Simulation summary

At the LDA level, Au replacing Ru (next to 12 Ru) in Ru3Rh (#187) (16.7% Au doping, -0.5% biaxial strain in the (0001) plane) shows a density of states within about 0.4 eV of the Fermi energy of 1.111 states/eV per atom.
According to LDA, SnGe (Imm2) has a density of states within about 0.4 eV of the Fermi energy of 0.076 states/eV per atom.
At the LDA level, a neutral vacant In site in CuInSnO4 (#74) (28-atom supercell) shows a density of states within about 0.4 eV of the Fermi energy of 0.425 states/eV per atom, a near-EF spin polarization of -2.42 %, a total magnetization of the cell of 0.149 Bohr magnetons and a maximum local spin moment of 0.024 Bohr magnetons.
At the SCAN level, W replacing Ti in ordered Hf0.75Ti0.25C (#47) (on 1 of 4 sublattice sites) shows a density of states within about 0.4 eV of the Fermi energy of 0.176 states/eV per atom.
At the PBEsol level, CoCu2S4 (Imma) shows a density of states within about 0.4 eV of the Fermi energy of 0.672 states/eV per atom and an energy relative to the composition-weighted average of Co3S4 and Cu3S4 in their Fd-3m forms of -58.57 meV atom⁻¹.
According to r²SCAN, Zn replacing In in LiIn3 (#221) (on 1 of 24 sublattice sites) (remark: doubtful) has a density of states within about 0.4 eV of the Fermi energy of 0.321 states/eV per atom.
At the r²SCAN level, Ge replacing Ga (9-fold site) in Zr3Mn2Ga6 (#59) (8.33% Ge doping) shows a density of states within about 0.4 eV of the Fermi energy of 0.455 states/eV per atom, a near-EF spin polarization of -10.00 %, a total magnetization of the cell of 9.032 Bohr magnetons and a maximum local spin moment of 2.783 Bohr magnetons.
According to PBEsol, SrHfCd4Sb4 (P2/m) has a density of states within about 0.4 eV of the Fermi energy of 0.381 states/eV per atom.
At the LDA level, Bi replacing Ge (3-fold site) in GeSiCSn (#160) (on 1 of 8 sublattice sites) shows a density of states within about 0.4 eV of the Fermi energy of 0.176 states/eV per atom.
According to PBEsol, a neutral H interstitial in hafnium mononitride (#139) (32-atom simulation cell, -1% equibiaxial strain parallel to (001)) has a density of states within about 0.4 eV of the Fermi energy of 0.275 states/eV per atom.
According to PBE, ZnAl3C3 (R3m) (remark: doubtful) has a density of states within about 0.4 eV of the Fermi energy of 0.387 states/eV per atom.
According to rSCAN, Co2CrSi (#225) has a density of states within about 0.4 eV of the Fermi energy of 0.413 states/eV per atom, a near-EF spin polarization of 99.09 % and a maximum local spin moment of 2.059 Bohr magnetons.
According to PBEsol, PtPdSi2 (#11) (biaxially strained by -3% in the ordered crystal's own (010) plane) has a density of states within about 0.4 eV of the Fermi energy of 0.228 states/eV per atom.
According to LDA, Cl replacing Te (6-fold site) in a sheet of GeIn2Te4 (25% Cl doping) has a density of states within about 0.4 eV of the Fermi energy of 0.421 states/eV per atom.
At the LDA level, LaRu3GeSi (#188) shows a density of states within about 0.4 eV of the Fermi energy of 0.825 states/eV per atom.
According to PBE, Ba2RuNbO6 (#123) has a density of states within about 0.4 eV of the Fermi energy of 0.297 states/eV per atom, a near-EF spin polarization of -23.53 % and a maximum local spin moment of 0.791 Bohr magnetons.
At the PBEsol level, Mo replacing W in WAl12 (#204) (on 1 of 4 sublattice sites) shows a density of states within about 0.4 eV of the Fermi energy of 0.335 states/eV per atom.
According to WC, a neutral Li vacancy (next to 8 Li) in Li3Ag (Fm-3m) (32-atom cell) has a density of states within about 0.4 eV of the Fermi energy of 0.355 states/eV per atom.
According to rVV10, WSiC2 (#156) has a density of states within about 0.4 eV of the Fermi energy of 0.394 states/eV per atom.
According to revTPSS, Sc replacing Ti (site 2 of 2) in TaTi2Si3C6 (#156) (on 1 of 6 sublattice sites) (remark: doubtful: the average over energy may be far from the value at the Fermi level itself, and can even change the other way) has a density of states within about 0.4 eV of the Fermi energy of 0.176 states/eV per atom.
At the PW91 level, a free-standing 2D crystal of HfPtSe3Te (remark: doubtful) shows a density of states within about 0.4 eV of the Fermi energy of 0.177 states/eV per atom.
At the PW91 level, NbMoN2 (#25) shows a density of states within about 0.4 eV of the Fermi energy of 0.398 states/eV per atom.
According to vdW-DF-cx, WCoIr (#74) has a density of states within about 0.4 eV of the Fermi energy of 1.279 states/eV per atom, a near-EF spin polarization of -21.61 % and a maximum local spin moment of 0.753 Bohr magnetons.
According to GFN1-xTB (tight binding), Bi substituting for Ge (next to 2 C) in Ge3Si2C (Imm2) (16.7% Bi) has a density of states within about 0.4 eV of the Fermi energy of 0.212 states/eV per atom.